| Formula | Case | Functional | Remark | Decrease in IR intensity per cell (single-line equivalent, matched by peak height) [km/mol] |
|---|---|---|---|---|
| Si(001)-2x1 with a chemisorbed H layer | loss peak (mostly the Sn-H stretch of SnH bonded to three Si) in the infrared difference spectrum (after less before, reacting groups only, field normal to the surface, 20 cm-1 line width) of the step H* + H* → H2(g) (at neighbouring atoms of two dimers in one row (Si-H and Sn-H)), 2.4 nm² surface cell | r2SCAN+rVV10 | not checked against measurements; the product may have lower forms | 45 |
| hydroxylated α-Al2O3(0001), with 15.3 bridging OH per nm² | loss peak (mostly the O-H stretch of hydrogen-bonded OH bonded to two Al; the higher in wavenumber of 2 such) in the infrared difference spectrum (after less before, reacting groups only, field normal to the surface, 20 cm-1 line width) of the step O-H* + O-Hf(OH)3* → (O)2Hf(OH)2* + H2O (earlier: HfCl4 binds at O-H and loses Cl as HCl, then H2O replaces the grafted group's Cl with OH, releasing HCl (three times)), 1.4 nm² cell | r2SCAN+rVV10 | not checked against measurements; the product may have lower forms | 99 |
| bare Rh(111) | loss peak (mostly the symmetric C-H stretch of CH3 bonded to O) in the infrared difference spectrum (after less before, reacting groups only, field normal to the surface, 20 cm-1 line width) of the step OMe* + H* → MeOH (earlier: MeOH dissociates at a bond to H), 1.0 nm² cell | r2SCAN+rVV10 | not checked against measurements; the product may have lower forms | 22 |